When Ag on N's site in free-standing monolayer h-BN is calculated with HSE06 hybrid DFT (remark: a lower bound, as the guest's own compounds aren't counted; not checked against measurements), the formation energy in charge state 0, B-rich conditions, with Ag in equilibrium with fcc Ag is 5.96 eV and the formation energy in charge state 0, N-rich conditions, with Ag in equilibrium with fcc Ag is 8.63 eV.
When Ta on S's site in free-standing monolayer 2H-MoS2 is calculated with rev-vdW-DF2 (remark: not checked against measurements), the E_f(q = 0) relative to bcc Ta and α-S is 4.87 eV.